clean Ge(100)-p(2×2) with buckled dimers, C atom (bonded to 3 H and N; one of 3 alike) of intact adsorbed NMe3, surface concentration Γ = 0.78 nm⁻² / r²SCAN on r²SCAN+rVV10 geometries / initial-state Bader charge of C (no core hole): 0.23 e / Bader charge of C with the core hole (hole charge included): -0.80 e / extra electrons in the adsorbate's Bader volumes with the core hole relative to the ground state (overestimate of charge transfer): 0.23 / range (max − min) of C 1s shifts over like atoms in the initial-state approximation: 0.08 eV
bare (100) face of diamond, reconstructed 2×1 with symmetric dimers, C atom (in CH2AlCl; bonded to 2 H and Al, and to C of the surface) of reacted AlMe2Cl (split into CH2AlCl (on C), CH3 (on C) and H (on C)), surface concentration Γ = 0.99 nm⁻² / r²SCAN on r²SCAN+rVV10 geometries (remark: other products may be lower) / initial-state Bader charge of C (no core hole): -0.66 e / Bader charge of C with the core hole (hole charge included): -1.35 e / extra electrons in the adsorbate's Bader volumes with the core hole relative to the ground state (overestimate of charge transfer): 0.64